According to BEEF-vdW, on RPBE's structures, Ir5Al8(111) in Pm-3m (slab: large) has an E_ads(F) from BEEF-vdW of -1.65 eV.